Computed values

Calculations on Zr2TaRu6In3 [Cmmm, no. 65] with MACE-MPA-0 (machine-learned potential) yield a shear sound speed (polycrystalline) of 2.856 km/s and a θD from elastic constants of 369.4 K.
Calculations on Hf2PbAs3 [P-4m2, no. 115] with DFT (LDA) yield a mean density of states in a window of roughly ±0.4 eV centred on EF of 0.393 states/eV per atom.
Calculations on BeHgZn2S4 [I-42m, no. 121] with EV93 yield an electron effective mass m* of 0.27 m_e.
With HLE17, we obtain for Ag2Zn2In2Te3Se3 [P1, no. 1] (remark: doubtful) a directionally averaged hole effective mass (harmonic mean) of 0.834 m_e.